Calculated properties

At the r²SCAN level, ordered Ge0.125Si0.875 (R3m) (on the lattice of PbSi7) shows a mean nearest-neighbour distance of 2.427 Å and an avg. NN distance at the Ge site (4 neighbors) of 2.452 Å. At the PBEsol level, CoNi3Si4 (Pm) (+3% biaxial strain in the (100) plane, other dimensions held) shows a mean nearest-neighbour distance of 2.289 Å, a d_min(Ni–first shell) of 2.281 Å and a maximum first-shell Ni–neighbour separation r_max of 2.800 Å. According to PBEsol, CoNiO3 (R-3) (-4.5% biaxial strain in the (0001) plane, other dimensions held) has a mean nearest-neighbour distance of 1.810 Å, a d_min(O–first shell) of 1.802 Å and a maximum first-shell O–neighbour separation r_max of 1.929 Å. According to PBE, cubic BaSnO3 (Pm-3m) (-1.5% uniaxial strain along [001], other dimensions held) has a mean nearest-neighbour distance of 2.249 Å, a d_min(Sn–first shell) of 2.061 Å and a maximum first-shell Sn–neighbour separation r_max of 2.092 Å. According to r²SCAN, LaScAlN3 (P3m1) (on the lattice of YScAlN3) has a mean nearest-neighbour distance of 2.203 Å and an avg. NN distance at the La site (6 neighbors) of 2.450 Å. According to PBEsol, Ti2TaVS8 (Cmm2) (+1.5% biaxial strain in the (100) plane, other dimensions held) has a mean nearest-neighbour distance of 2.347 Å, a d_min(V–first shell) of 2.294 Å and a maximum first-shell V–neighbour separation r_max of 2.479 Å. According to PBEsol, Y2Re2AlSb (Amm2) (on the lattice of Y2Mn2AlSb) has a mean nearest-neighbour distance of 2.708 Å and an avg. NN distance at the Re site (5 neighbors) of 2.622 Å. According to PBEsol, FeMoPBi (P3m1) (+3.38% shear strain between [0001] and [1-100]) has a mean nearest-neighbour distance of 2.391 Å, a d_min(Mo–first shell) of 2.424 Å and a maximum first-shell Mo–neighbour separation r_max of 2.972 Å. At the PBEsol level, an ultrathin sheet of CdSe shows a mean nearest-neighbour distance of 2.738 Å, a separation of the outermost nuclei along the surface normal of 3.247 Å, a lattice parameter a of 3.876 Å and an avg. NN distance at the Cd site (5 neighbors) of 2.777 Å. According to LDA, WTi3O8 (Cm) (-2.4% biaxial strain in the (001) plane, other dimensions held) has a mean nearest-neighbour distance of 1.894 Å, a d_min(O–first shell) of 1.881 Å and a maximum first-shell O–neighbour separation r_max of 2.090 Å. At the PBE level, NaLiMn2S4 (Pm) (-4.5% biaxial strain in the (001) plane, other dimensions held) shows a mean nearest-neighbour distance of 2.295 Å, a d_min(Li–first shell) of 2.377 Å and a maximum first-shell Li–neighbour separation r_max of 2.419 Å. At the PBE level, an ultrathin sheet of HfO2 (remark: doubtful) shows a mean nearest-neighbour distance of 1.958 Å, a separation of the outermost nuclei along the surface normal of 4.238 Å, a lattice parameter a of 4.838 Å, a b-axis lattice constant of 5.855 Å and an avg. NN distance at the Hf site (4 neighbors) of 2.012 Å. According to PBEsol, PbSiCSn (Pmm2) (on the lattice of GeSiCSn) has a mean nearest-neighbour distance of 2.095 Å and an avg. NN distance at the Pb site (2 neighbors) of 2.528 Å. At the r²SCAN level, a sheet of TiSiTe (on the lattice of ZrSiTe) shows a mean nearest-neighbour distance of 2.725 Å, a separation of the outermost nuclei along the surface normal of 6.460 Å and an avg. NN distance at the Ti site (8 neighbors) of 2.790 Å. According to PBE, YFe3 (R-3m) (+1.6% biaxial strain in the (0001) plane, other dimensions held) has a mean nearest-neighbour distance of 2.597 Å, a d_min(Fe–first shell) of 2.458 Å and a maximum first-shell Fe–neighbour separation r_max of 2.599 Å. According to PBEsol, MnZn3 (P4/mmm) (+1.6% biaxial strain in the (001) plane, other dimensions held) has a mean nearest-neighbour distance of 2.639 Å, a d_min(Mn–first shell) of 2.639 Å and a maximum first-shell Mn–neighbour separation r_max of 2.728 Å.